Simulation summary

compound, system, functional, remark, result
"InP:Zr (F-43m, N_Zr = 6.1×10²⁰ cm⁻³, 3.12% of In sites)", "periodic array of neutral dopants, at the undoped r2SCAN+rVV10 lattice, site symmetry -42m, no spin-orbit coupling", r2SCAN, "not checked against measurements; another form is close in energy, and other methods may prefer it; dopant states pin the Fermi level, so the carrier count is an estimate", "energy shift of the top of the valence band on doping, with the cores of the host atoms lined up -0.095 eV; unfolded spectral weight of the valence band maximum 93 %; fraction of the valence band edge state on zirconium 1.9 %; difference in valence band edge energy between spin channels (minority minus majority) 0.008 eV; energy shift of the bottom of the conduction band on doping, with the cores of the host atoms lined up 0.055 eV; spectral weight retained by the conduction band edge 96 %"
InAs (F-43m) with Cl on 6.25% of the As sites (1.1×10²¹ cm⁻³), "periodic array of neutral dopants, at the undoped r2SCAN+rVV10 lattice, site symmetry mm2, no spin-orbit coupling", HSE06 on r²SCAN geometries, not checked against measurements; the host is distorted throughout the cell, "energy shift of the top of the valence band on doping, with the cores of the host atoms lined up -0.129 eV; unfolded spectral weight of the valence band maximum 79 %; fraction of the valence band edge state on chlorine 1.1 %"
"heavily tin-doped AlN (P63mc, 2.78% of the aluminum replaced, 1.3×10²¹ dopant atoms/cm³)", "periodic array of neutral dopants, at the undoped r2SCAN lattice, no spin-orbit coupling", r2SCAN, not checked against measurements, "energy shift of the top of the valence band on doping, with the cores of the host atoms lined up -0.012 eV; unfolded spectral weight of the valence band maximum 92 %; fraction of the valence band edge state on tin 1.2 %; difference in valence band edge energy between spin channels (minority minus majority) 0.042 eV"
Si-doped rutile GeO2 (P42/mnm) with 2.08% of the Ge sites substituted (7.5×10²⁰ cm⁻³), "periodic array of neutral dopants, at the undoped r2SCAN lattice, no spin-orbit coupling", LAK on r²SCAN geometries, not checked against measurements, "energy shift of the top of the valence band on doping, with the cores of the host atoms lined up 0.015 eV; unfolded spectral weight of the valence band maximum 99 %; fraction of the valence band edge state on silicon 0.0 %; energy shift of the bottom of the conduction band on doping, with the cores of the host atoms lined up 0.011 eV; spectral weight retained by the conduction band edge 100 %; Si contribution to the conduction band minimum 0.6 %"
"BP:S (F-43m, N_S = 6.7×10²⁰ cm⁻³, 1.56% of P sites)", "periodic array of neutral dopants, at the undoped r2SCAN lattice, no spin-orbit coupling", HSE06 on r²SCAN geometries, not checked against measurements, "energy shift of the top of the valence band on doping, with the cores of the host atoms lined up -0.038 eV; unfolded spectral weight of the valence band maximum 99 %; fraction of the valence band edge state on sulfur 0.4 %; energy shift of the bottom of the conduction band on doping, with the cores of the host atoms lined up -0.071 eV; spectral weight retained by the conduction band edge 98 %; S contribution to the conduction band minimum 2.5 %"
"GaSb:O (F-43m, N_O = 5.5×10²⁰ cm⁻³, 3.12% of Sb sites)", "periodic array of neutral dopants, at the undoped r2SCAN+rVV10 lattice, site symmetry 3m, no spin-orbit coupling", r2SCAN, "not checked against measurements; another form is close in energy, and other methods may prefer it; its carriers are neither clearly free nor bound", "energy shift of the top of the valence band on doping, with the cores of the host atoms lined up -0.112 eV; unfolded spectral weight of the valence band maximum 85 %; fraction of the valence band edge state on oxygen 1.0 %"
"AlAs:Be (F-43m, N_Be = 3.4×10²⁰ cm⁻³, 1.56% of Al sites)", "periodic array of neutral dopants, at the undoped r2SCAN lattice, no spin-orbit coupling", LAK on r²SCAN geometries, not checked against measurements, "energy shift of the top of the valence band on doping, with the cores of the host atoms lined up 0.057 eV; unfolded spectral weight of the valence band maximum 97 %; fraction of the valence band edge state on beryllium 0.8 %; energy shift of the bottom of the conduction band on doping, with the cores of the host atoms lined up 0.034 eV; spectral weight retained by the conduction band edge 100 %; Be contribution to the conduction band minimum 0.4 %"
"InSb:C (F-43m, N_C = 2.3×10²⁰ cm⁻³, 1.56% of Sb sites)", "periodic array of neutral dopants, at the undoped r2SCAN+rVV10 lattice, no spin-orbit coupling", LAK on r²SCAN geometries, not checked against measurements, "energy shift of the top of the valence band on doping, with the cores of the host atoms lined up 0.008 eV; unfolded spectral weight of the valence band maximum 98 %; fraction of the valence band edge state on carbon 0.6 %; energy shift of the bottom of the conduction band on doping, with the cores of the host atoms lined up -0.132 eV; spectral weight retained by the conduction band edge 87 %; C contribution to the conduction band minimum 1.9 %"